With r²SCAN+rVV10, we obtain for GaNbMoO7 in P1 a ΔHf of -2.4 eV atom⁻¹.
Calculations on F2 N1 Re1 Se1 Y1 in P-1 with r²SCAN+rVV10 yield a ρ_calc of 7.01 g/cm^3, an E_compound − E_competing phases of 95 meV/atom and an atomisation energy per atom of 5.92 eV atom⁻¹.